Sc6Pd5Sb [#65] | r2SCAN meta-GGA | reflectivity at 450 nm: 28 % | reflectivity at 550 nm: 37 % | reflectivity at 633 nm: 47 % | reflectivity at 650 nm: 49 %
CaRh6GeAs3 [P-6m2] | r2SCAN meta-GGA | average partial charge on calcium by Bader partitioning: 1.41 e | average partial charge on rhodium by Bader partitioning: -0.25 e | average partial charge on germanium by Bader partitioning: 0.45 e | average partial charge on arsenic by Bader partitioning: -0.12 e
La6P3OS2 [#12] | r2SCAN+rVV10 | shear modulus of elasticity: 47.9 GPa | Young modulus: 121 GPa | Poisson coefficient: 0.26 | calculated density: 5.58 g cm⁻³ | bulk modulus B: 85.3 GPa | universal anisotropic index: 0.79
NiFe3Sn2(PO4)6 [#146] | r2SCAN+U shifted to the HSE06 gap | n(E ⊥ c) at 589 nm: 1.84 | n_c(589 nm): 1.82
Sc8RhGa3 [#186] | r2SCAN meta-GGA | volume: 20.4 Å³/atom
CaAu4Sn [#216] | r2SCAN meta-GGA | elastic stiffness constant C11: 126 GPa | elastic stiffness constant C12: 88.0 GPa | elastic stiffness constant C44: 36.5 GPa
Ca2ZnBi2 [#72] | r2SCAN+rVV10 | zinc 3d occupation number per atom: 10 | band center ε_3d − E_F of occupied Zn states: -7.84 eV | bismuth 6s occupation number per atom: 1.8 | band center ε_6s − E_F of occupied Bi states: -10.93 eV | bismuth 6p occupation number per atom: 4.8 | band center ε_6p − E_F of occupied Bi states: -2.13 eV
PdC10N2H8Br2Cl2 [#2] | r2SCAN+rVV10 | bulk modulus B: 14 GPa